lithium cerium sulfide (LiCe3S4) [Pm-3m] by r2SCAN → ΔHf -2.2 eV atom⁻¹
barium chromium nitride (Ba2CrN3) [Cmce] by r2SCAN → ΔHf -1.0 eV atom⁻¹
Y-Mn-Ga compound Y3Mn2Ga9 [Immm] by r2SCAN → ΔHf -0.6 eV atom⁻¹
calcium molybdenum oxide (CaMoO3) [C2/c] by r2SCAN+U → ΔHf -2.6 eV atom⁻¹; vs measured: CaMoO3 (Pnma): formation enthalpy = -1238 kJ/mol